DFT results

Pd(100)|MgO|NiO|MgO at −1.2% strain / VASP (PBE+U) / work function 3.51 eV / ordering energy 79.3 meV / film's stress -25.6 N/m / work of separation 0.670 J/m²
Ag(100)|NiO|NiO|NiO at +0.3% strain / our DFT code (PBE) / work function 4.23 eV / ordering energy 143 meV / film's stress 4.07 N/m / work of separation 0.936 J/m²